{"compound": "2H-SnS2", "space_group": "P-3m1, trigonal", "system": "-1.5% (0001) biaxial strain, out-of-plane dimension fixed", "method": "B3LYP", "computed band gap [eV]": 2.5, "measured": "unstrained SnS2 (P-3m1): band gap 2.28 eV (single crystal, 300 K, indirect, XPS and IPES)"}
{"compound": "cubic Laves phase Ir2Y", "method": "GGA-PBEsol", "computed band gap [eV]": 0.0, "measured": "band gap 0 eV (a metal, no gap)"}
{"compound": "antifluorite Rb2Se", "space_group": "Fm-3m, cubic", "method": "GLLB-SC", "computed band gap [eV]": 5.1}
{"compound": "ZnBa", "space_group": "Pm-3m, cubic", "system": "in the BaCd lattice", "method": "DFT-LDA", "computed band gap [eV]": 0.0}